Task: estimate the DFT (PBEsol) result for I substituting for Te in Ga4SnSb2Te in I-42m (1 in 4) (remark: doubtful).
Answer: substitution energy 0.58 eV

Q: What does HSE06 hybrid DFT give for Cd at the In position in Hf4ZnInC2 in P-6m2 (1 in 4)?
A: The substitution energy is 0.77 eV.

Task: estimate the r2SCAN meta-GGA result for Hf at the Sr position in strontium dialuminate in C2/c (1 in 4) (remark: doubtful: two programs disagree under PBEsol).
Answer: substitution energy 5.48 eV

Q: What does DFT (PBEsol) give for S at the O position (next to 1 Bi) in KBa2BiO5 in Immm (1 in 20)?
A: The substitution energy is 1.77 eV.

Task: estimate the SevenNet-l3i5 (machine-learned potential) result for H substituting for O in AuOCl in R-3 (1 in 12).
Answer: substitution energy 0.99 eV

Q: What does BEEF-vdW give for Co substituting for Pd (next to 8 Pd and 4 Ti) in ScTiPd6 in P4/mmm (1 in 24) (remark: doubtful: it includes the strain energy of another functional's geometry)?
A: The substitution energy is 0.79 eV.

Task: estimate the rVV10 result for N substituting for S (site 1 of 5) in Sn3PtS5Se3 in Pm (1 in 10).
Answer: substitution energy 2.92 eV

Task: estimate the mBEEF result for Re substituting for Bi (site 1 of 2) in rhombohedral BaBiO3 in R-3 (1 in 6) (remark: doubtful: it includes the strain energy of another functional's geometry).
Answer: substitution energy -3.22 eV

Task: estimate the DFT (PBEsol) result for Ga at the Sb position (6-fold site) in kagome potassium vanadium antimonide (1 in 15).
Answer: substitution energy 0.03 eV

Q: What does r2SCAN meta-GGA give for Ni at the Si position (next to 1 Ir, 1 Si and 7 Y) in Y2IrSi2 in C2/m (1 in 12)?
A: The substitution energy is 1.27 eV.

Q: What does N12 give for Ru at the Rh position in RhPdCuIn in F-43m (1 in 8) (remark: doubtful)?
A: The substitution energy is 1.38 eV.

Task: estimate the DFT (PBEsol) result for C substituting for N (next to 3 Hf and 3 V) in HfV3Ga2N2 in P3m1 (1 in 8).
Answer: substitution energy 1.34 eV